We ran PET-OMAD-S (machine-learned potential) on Pt$_2$AuCu$_2$Pd$_3$ [C2/m] and found that its bulk modulus is 200 GPa. When the (001) surface of Hf2Zr2N3 [C2/m] (10.8 Å film) is calculated with r2SCAN+D3(BJ)-ATM, the surface energy γ is 2.27 J/m^2.